With DD-r²SCANH, we obtain for PbBaC₄N₄S₄ (space group C2) a calculated bandgap of 4.92 eV.